When tetragonal Ba<sub>2</sub>Sr<sub>4</sub>MgIn (P4mm) is calculated with HSE (remark: doubtful: it includes the strain energy of another functional's geometry), the energy of mixing ΔE<sub>mix</sub> (reference states: BaSr<sub>2</sub>Mg and BaSr<sub>2</sub>In, both in space group P4mm) is -7.007 meV/atom.